Ag14AuAs (space group Amm2); r2SCAN; formation energy: 0.02 eV/atom